Crystal; Case; Method; Remark; Result
5-layer stack of WS2 in AbA BcB AbA BcB CaC stacking; sites lettered from the bottom, anions in capitals; HSE06 on r2SCAN+rVV10 geometries; not checked against measurements; "average electrostatic potential at the atoms of layer 2 relative to those of layer 1 (layers numbered from the bottom) -41.2 mV; average electrostatic potential at the atoms of layer 3 relative to those of layer 2 (layers numbered from the bottom) 48.9 mV; average electrostatic potential at the atoms of layer 4 relative to those of layer 3 (layers numbered from the bottom) -49.4 mV; average electrostatic potential at the atoms of layer 5 relative to those of layer 4 (layers numbered from the bottom) -54.7 mV"
a 5-layer stack of BN in Ab Bc Cb Bc Ca stacking; sites lettered from the bottom, anions in capitals; optB86b-vdW; not checked against measurements; "average electrostatic potential at the atoms of layer 2 relative to those of layer 1 (layers numbered from the bottom) 161.1 mV; average electrostatic potential at the atoms of layer 3 relative to those of layer 2 (layers numbered from the bottom) 5.9 mV; average electrostatic potential at the atoms of layer 4 relative to those of layer 3 (layers numbered from the bottom) 1.2 mV; average electrostatic potential at the atoms of layer 5 relative to those of layer 4 (layers numbered from the bottom) 114.4 mV"
3-layer MoS₂ with AbA BcB AbA stacking; sites lettered from the bottom, anions in capitals; rev-vdW-DF2 with spin-orbit coupling; not checked against measurements; "average electrostatic potential at the atoms of layer 2 relative to those of layer 1 (layers numbered from the bottom) -51.3 mV; average electrostatic potential at the atoms of layer 3 relative to those of layer 2 (layers numbered from the bottom) 51.3 mV"